Simulation summary

1. NaRuF6 [R-3], +1% biaxial strain in the (0001) plane: DFT (PBEsol) (remark: doubtful: it relaxed to a cell whose proportions differ from the given one's by over 8%) net magnetization 0.38 Bohr magnetons per atom